Computed values

We ran DFT-HSE06 on Sb substituting for S (site 2 of 2) in Sc2S3 (Fddd) (1 in 24) (remark: doubtful: it includes the strain energy of another functional's geometry) and found that its substitution energy is 3.77 eV. When C replacing Se in β-gallium monoselenide (P6_3/mmc) (site fraction 1/16) is calculated with HSE06+D3(BJ) (remark: doubtful: it includes the strain energy of another functional's geometry), the substitution energy is 4.64 eV. We ran BEEF-vdW on Fe replacing Ru (site 1 of 2) in orthorhombic Ca2Ru2O7 (Imma) (site fraction 1/8) (remark: doubtful: it includes the strain energy of another functional's geometry) and found that its substitution energy is 0.34 eV. When Ga replacing In (next to 3 As and 1 P) in trigonal In2Al4P3As3 (P3m1) (site fraction 1/8) is calculated with AM05 (remark: doubtful: it includes the strain energy of another functional's geometry), the substitution energy is -0.48 eV. When Hf replacing Ca in tetragonal CaMgSb (I4/mmm) (site fraction 1/18) is calculated with PET-OMat-S (machine-learned potential), the substitution energy is 1.71 eV. When Y replacing Pb in clausthalite (lead monoselenide) (site fraction 1/16) is calculated with DFT-r2SCAN (remark: doubtful), the substitution energy is -2.90 eV. When Pb replacing Ge in monoclinic Cu2CdGeSe2Te2 (C2) (site fraction 1/4) is calculated with DFT-HSE06 (remark: doubtful: it includes the strain energy of another functional's geometry), the substitution energy is 0.49 eV. When Ni replacing Se (3-fold site) in monoclinic Bi2Se3O10 (C2/c) (site fraction 1/6) is calculated with mBEEF (remark: doubtful: it includes the strain energy of another functional's geometry), the substitution energy is 2.72 eV. We ran DFT-r2SCAN on In replacing Au (next to 10 Ag and 2 Au) in triclinic Au3Ag7 (P-1) (site fraction 1/9) (remark: doubtful) and found that its substitution energy is 0.02 eV. We ran DFT-HSE06 on Zn replacing Ag (site 4 of 7) in orthorhombic Pd3Ag13 (Amm2) (site fraction 1/26) (remark: doubtful: it includes the strain energy of another functional's geometry) and found that its substitution energy is -0.14 eV. When In substituting for Au in BaAuSn3 (I4mm) (1 in 5) is calculated with DFT-r2SCAN (remark: doubtful), the substitution energy is 0.99 eV. When Ag substituting for Sb (site 2 of 2) in GeSb2Te4 (R3m) (1 in 8) is calculated with DFT-r2SCAN (remark: doubtful: it includes the strain energy of another functional's geometry), the substitution energy is 0.44 eV.